{"compound": "clean amorphous Al₂O₃ surface", "system": "surface O atom (bonded to 2 Al, and to Al of the adsorbate; 0.1 Å above the adsorbate-free surface's top heavy atom; one of 2 alike) beside reacted AlMe2Cl (split into C2H6Al (on Al and O) and Cl (on Al)), θ = 0.90 nm⁻²", "method": "r2SCAN+rVV10", "remark": "one small patch, and a learned potential made the glass; other products may be lower", "d_min(O–Al) [Å]": 1.78, "length of the longest oxygen–aluminum bond [Å]": 1.88, "d(O–Al_ads) [Å]": 1.83}